Formula, Space group, Functional, Compression modulus [GPa]
SrGe2Te3, P-3m1, rVV10+SOC, 41